Calculations on a cluster of 2 Cu atoms on the bare TiN(100) surface (unreacted on the surface) with r²SCAN+rVV10 (remark: this method missed its lab check) yield an energy of the heaped or upright form less the flat-lying form of 0.48 eV.